Simulation summary

| crystal | space group | case | expt. | functional | static refractive index in the independent-particle approximation | zero-frequency birefringence at the independent-particle level |
|---|---|---|---|---|---|---|
| KGa5Sn8O16 | I-4 | gap: G0W0, wavelength: 589, thickness: 500 | - | r²SCAN with independent particles and G0W0's gap, at long wavelengths | 1.81 | 0.003 |
| NaSnTeI | Pmm2 | gap: G0W0, wavelength: 1064, thickness: 500 | - | r²SCAN+rVV10 with independent particles and G0W0's gap, at long wavelengths | 4.11 | 1.498 |
| alpha-PbO2-type stannic oxide | Pbcn | gap: HSE06, wavelength: 589, thickness: 500 | SnO2 (P42/mnm): refractive index = 2 (at 589 nm); SnO2 (cassiterite, P42/mnm): size of the birefringence = 0.096 (at 589 nm, mean value, natural mineral) | r²SCAN with independent particles and HSE06's gap, at long wavelengths | 1.96 | 0.036 |
| tetraphosphorus pentasulfide | P2_1/m | gap: HSE06, wavelength: 589, thickness: 500 | - | r²SCAN with independent particles and HSE06's gap, at long wavelengths | 2.33 | 0.198 |
| calcium azide | Ccce | gap: own, wavelength: 589, thickness: 500 | - | r²SCAN with independent particles and r²SCAN's gap, at long wavelengths | 1.99 | 1.020 |
| KI2Cl | P2/m | gap: HSE06, wavelength: 589, thickness: 500 | - | r²SCAN+rVV10 with independent particles and HSE06's gap, at long wavelengths | 2.09 | 1.101 |
| HfGeAs2Te6 | Cm | gap: G0W0, wavelength: 1064, thickness: 500 | - | r²SCAN+rVV10 with independent particles and G0W0's gap, at long wavelengths | 4.26 | 0.616 |